Computed values

formula  system  theory  remark  co-adsorption energy of both molecules before reaction (negative if bound) [eV]  reaction energy (from the separated reactants to the separated products) [eV]  reaction energy (from the separated reactants to the separated products, at the best site found) [eV]  reaction energy (from the separated reactants to the adsorbed products, before desorption) [eV]
OH-covered amorphous SiO2 (4.1 nm⁻²)  etch step (*O)3Si(OH) + HF(g) + MeOH(g) → (*O)3SiF + CH3OH(g) + H2O(g) (HF replacing OH, with MeOH as the proton's relay), starting geometry around one Si atom: Si-O bonds of 1.59, 1.61, 1.64 and 1.65 Å, in a cell of 1.45 nm²  r²SCAN+rVV10  not checked against measurements; one patch of a glass that a learned potential made; one site of one small amorphous model; the surface is metastable, as it has a lower form  -1.54  -0.10  -0.30  -1.00
slab of Si(100)-(2×1) with one NH2 and one H bonded to every dimer, NH2 lining one side of the row and H the other  etch step (*Si)2(*SiH)Si(NH2) + HF(g) + H2O(g) → (*Si)(*SiH)SiF(NH2) + *SiH + H2O(g) (HF breaking the Si-Si back bond, with H2O as the proton's relay), computational cell spanning 1.18 nm² in the surface plane  HSE06-D3(BJ)//r²SCAN+rVV10  not checked against measurements  -1.24  -0.55  -0.70  -0.89